At the MACE-MPA-0 (machine-learned potential) level, ordered Cd0.25Mg0.75O (#115) shows a lowest optical phonon frequency at Γ (imaginary shown as negative) of 85.33 cm^-1.

According to LDA, ordered AlSe0.5S0.5 (#160) has a ΔHf of -0.81 eV atom⁻¹.